DFT results

Formula; Space group; Method; Result
InGeTe₃; R3̄, no. 148; r²SCAN+rVV10; "Te 5s orbital occupancy per atom 1.8; centroid of the occupied Te 5s PDOS (E_VBM = 0) -10.58 eV; Te 5p orbital occupancy per atom 4.2; centroid of the occupied Te 5p PDOS (E_VBM = 0) -2.11 eV"
C₁₅H₂₀N₂O₃; Cc, no. 9; r²SCAN+rVV10; "C 2p orbital occupancy per atom 2.8; centroid of the occupied C 2p PDOS (E_VBM = 0) -4.81 eV; H 1s orbital occupancy per atom 0.6; centroid of the occupied H 1s PDOS (E_VBM = 0) -5.59 eV; O 2p orbital occupancy per atom 4.9; centroid of the occupied O 2p PDOS (E_VBM = 0) -2.86 eV"
RbLiTl₂Te₂; Pmc2₁, no. 26; r²SCAN+rVV10; "Rb 4p orbital occupancy per atom 6.0; centroid of the occupied Rb 4p PDOS (E_VBM = 0) -11.05 eV; Tl 6s orbital occupancy per atom 1.8; centroid of the occupied Tl 6s PDOS (E_VBM = 0) -4.80 eV; Tl 6p orbital occupancy per atom 1.2; Te 5s orbital occupancy per atom 1.8"
PdIn2; I4/mcm; r2SCAN; "Pd 4d orbital occupancy per atom 9.3; DOS-weighted average of E − EF over occupied Pd 4d states -3.43 eV; In 5s orbital occupancy per atom 1.2; DOS-weighted average of E − EF over occupied In 5s states -5.18 eV; In 5p orbital occupancy per atom 1.8; DOS-weighted average of E − EF over occupied In 5p states -3.60 eV"
MgV₄Sb₂(PO₄)₆; C2, no. 5; r²SCAN+U; "V 3d orbital occupancy per atom 3.2; centroid of the occupied V 3d PDOS (E_VBM = 0) -2.15 eV; Sb 5s orbital occupancy per atom 1.8; centroid of the occupied Sb 5s PDOS (E_VBM = 0) -8.98 eV; Sb 5p orbital occupancy per atom 1.3; centroid of the occupied Sb 5p PDOS (E_VBM = 0) -7.17 eV"
SrMg₃Si₃; Cmcm, no. 63; r2SCAN; "Si 3p orbital occupancy per atom 4.0; DOS-weighted average of E − EF over occupied Si 3p states -3.04 eV"
ZnH₂C₄O₄; C2/c, no. 15; r2SCAN; "O 2p orbital occupancy per atom 4.8; centroid of the occupied O 2p PDOS (E_VBM = 0) -2.87 eV"
C₁₀H₂₀N₂O₂; P1̄, no. 2; r²SCAN+rVV10; "C 2p orbital occupancy per atom 2.9; centroid of the occupied C 2p PDOS (E_VBM = 0) -4.22 eV; H 1s orbital occupancy per atom 0.7; centroid of the occupied H 1s PDOS (E_VBM = 0) -4.77 eV; O 2p orbital occupancy per atom 4.7; centroid of the occupied O 2p PDOS (E_VBM = 0) -2.62 eV"
C₁₆H₂₀Cl₂CuN₄O₁₀; P1̄, no. 2; r²SCAN+rVV10; "N 2p orbital occupancy per atom 3.6; centroid of the occupied N 2p PDOS (E_VBM = 0) -5.27 eV; H 1s orbital occupancy per atom 0.6; centroid of the occupied H 1s PDOS (E_VBM = 0) -5.58 eV; Cu 3d orbital occupancy per atom 9.3; centroid of the occupied Cu 3d PDOS (E_VBM = 0) -2.10 eV"
TlBa₂YS₅; Cmc2₁, no. 36; r²SCAN+rVV10; "Tl 6s orbital occupancy per atom 1.2; centroid of the occupied Tl 6s PDOS (E_VBM = 0) -6.34 eV; Tl 6p orbital occupancy per atom 1.5; Ba 5p orbital occupancy per atom 6.0; centroid of the occupied Ba 5p PDOS (E_VBM = 0) -11.62 eV; Y 4d orbital occupancy per atom 1.8"
Rh₂CoSn; I4/mmm, no. 139; r2SCAN; "Sn 5p orbital occupancy per atom 2.7; DOS-weighted average of E − EF over occupied Sn 5p states -4.59 eV"
CeRhAl₄Si₂; P4/mmm, no. 123; r2SCAN; "Ce 5d orbital occupancy per atom 2.2; DOS-weighted average of E − EF over occupied Ce 5d states -3.24 eV; Ce 4f orbital occupancy per atom 1.3; DOS-weighted average of E − EF over occupied Ce 4f states -0.46 eV; Rh 4d orbital occupancy per atom 8.5; DOS-weighted average of E − EF over occupied Rh 4d states -3.48 eV"
Y₂Pd₂Ge₃; Cmcm, no. 63; r2SCAN; "Y 4d orbital occupancy per atom 2.1; DOS-weighted average of E − EF over occupied Y 4d states -2.66 eV; Pd 4d orbital occupancy per atom 9.2; DOS-weighted average of E − EF over occupied Pd 4d states -3.64 eV; Ge 4s orbital occupancy per atom 1.3; DOS-weighted average of E − EF over occupied Ge 4s states -9.19 eV"
LiTeO₂Cl; P2₁/m, no. 11; r²SCAN+rVV10; "Te 5s orbital occupancy per atom 1.5; centroid of the occupied Te 5s PDOS (E_VBM = 0) -8.66 eV; Te 5p orbital occupancy per atom 1.9; centroid of the occupied Te 5p PDOS (E_VBM = 0) -4.55 eV; Cl 3p orbital occupancy per atom 5.6; centroid of the occupied Cl 3p PDOS (E_VBM = 0) -1.28 eV"
Cs₂TlIrCl₆; Fm3̄m, no. 225; r²SCAN+rVV10; "Cs 5p orbital occupancy per atom 6.0; centroid of the occupied Cs 5p PDOS (E_VBM = 0) -7.45 eV; Tl 6s orbital occupancy per atom 1.9; centroid of the occupied Tl 6s PDOS (E_VBM = 0) -3.85 eV; Tl 6p orbital occupancy per atom 0.9; Ir 5d orbital occupancy per atom 7.4"
Y₄RhAl₁₂; Im3̄m, no. 229; r2SCAN; "Y 4d orbital occupancy per atom 2.5; DOS-weighted average of E − EF over occupied Y 4d states -2.36 eV; Rh 4d orbital occupancy per atom 8.5; DOS-weighted average of E − EF over occupied Rh 4d states -3.08 eV; Al 3p orbital occupancy per atom 2.1; DOS-weighted average of E − EF over occupied Al 3p states -3.14 eV"